Computed values

At the r2SCAN level, CaPd3P in P4/nmm shows a V/N of 18 Å3/atom.